Calculated properties

* Zr2B2C [P63/mmc]: r²SCAN volume 11.4 Å^3/atom
* rock-salt InSe [Fm-3m]: r²SCAN ΔEf -0.55 eV atom⁻¹ [measured: InSe (rhombohedral, R3m): formation enthalpy = -118 kJ/mol, or -0.6115 eV/atom (298 K)]